Computed values

At the PET-OMAD-S+D3(BJ) (machine-learned potential) level, an isolated sheet of AgP2BiSe6 (space group R-3) (1 layer) shows a cleavage energy E_cl of 0.57 J/m^2.
According to HSE06+D3, an isolated sheet of WSSe (space group Pnnm) (2 layers) has a cleavage energy E_cl of 0.39 J/m^2.
At the HSE06+D3 level, an isolated sheet of GeSbSe (space group C2/m) (2 layers) shows a cleavage energy E_cl of 0.28 J/m^2.
According to rev-vdW-DF2, an isolated sheet of Hf2TaSe6 (space group C2/m) (2 layers) has a cleavage energy E_cl of 0.34 J/m^2.
According to r2SCAN+D3(BJ), an isolated sheet of Sn2PtS6 (space group C2/m) (1 layer) has a cleavage energy E_cl of 0.31 J/m^2.
According to MACE-MPA-0+D3(BJ) (machine-learned potential), a sheet of HfSnPtSe6 (space group Cm) (1 layer) has a cleavage energy E_cl of 0.49 J/m^2.
At the rVV10 level, an isolated sheet of KPb2C2O6F (space group P6_3/mmc) (2 layers) shows a cleavage energy E_cl of 0.67 J/m^2.
At the r2SCAN+D3(BJ) level, an isolated sheet of TiSTe (space group P2/m) (2 layers) shows a cleavage energy E_cl of 0.44 J/m^2.
At the rVV10 level, a sheet of W2S3Te (space group Cm) (1 layer) shows a cleavage energy E_cl of 0.47 J/m^2.
According to vdW-DF, an isolated sheet of ScTaS4 (space group P2/m) (2 layers) has a cleavage energy E_cl of 0.34 J/m^2.
At the r2SCAN+D3(BJ) level, an isolated sheet of Ag2CdP2S6 (space group C2/c) (2 layers) shows a cleavage energy E_cl of 0.35 J/m^2.
At the r2SCAN+D3(BJ) level, an isolated sheet of ZrSHCl (space group R3m) (2 layers) shows a cleavage energy E_cl of 0.43 J/m^2.
At the rVV10 level, an isolated sheet of Al2Se5 (space group C2/m) (2 layers) shows a cleavage energy E_cl of 0.35 J/m^2.
At the rVV10 level, a sheet of ZrSnS2Te2 (space group Pm) (1 layer) shows a cleavage energy E_cl of 0.34 J/m^2.
At the rVV10 level, an isolated sheet of NbTi2Mo2S10 (space group Cm) (2 layers) shows a cleavage energy E_cl of 0.49 J/m^2.
According to MACE-MPA-0+D3(BJ) (machine-learned potential), an isolated sheet of WMoSSe3 (space group P2_1/m) (4 layers) has a cleavage energy E_cl of 0.50 J/m^2.